Task: estimate the r²SCAN result for vacancy-mediated Mn diffusion in V2N [P-31m] (V-site substitutional–vacancy pair, vacancy also on the V site).
Answer: QB(Mn, TS) from Bader charge analysis 0.33 e, m_Mn at the TS 1.97 μ_B, V_rel (saddle point) -1.1 Å^3, shortest Mn-N interatomic distance at the saddle point 1.93 Å and shortest Mn-V interatomic distance at the saddle point 2.27 Å

Task: estimate the r²SCAN result for Mn on Al's site in PtAl2 [Fm-3m].
Answer: Bader charge on Mn 0.86 e, Mn site moment, m(Mn) 4.00 μ_B, defect relaxation volume 1.4 Å^3, minimum Mn-Pt distance 2.59 Å and minimum Mn-Al distance 2.96 Å

Task: estimate the r²SCAN result for an Mn atom inserted into amorphous Al2O3 (q = +1, average of the lowest-energy sites of the cells) (remark: a learned potential made the glass; charge or spin leaves the guest in some cells).
Answer: Bader charge of Mn 1.03 e and total spin magnetic moment 4.5 μ_B

Q: What does r²SCAN give for Mn incorporated on the Mo sublattice in Mo2C [Pbcn]?
A: The Bader charge on Mn is 0.82 e, the Mn site moment, m(Mn) is 3.22 μ_B, the defect relaxation volume is -1.7 Å^3 and the minimum Mn-C distance is 2.07 Å.

Q: What does r²SCAN give for Mn_i migration in VN [P-6m2]?
A: The QTAIM charge of Mn in the ground-state configuration is 0.20 e, the magnetic moment of Mn in the lowest-energy state is 0 μ_B, the defect relaxation volume in the ground state is 16.1 Å^3, the closest Mn-N contact in the lowest-energy structure is 1.67 Å and the closest Mn-V contact in the lowest-energy structure is 2.13 Å.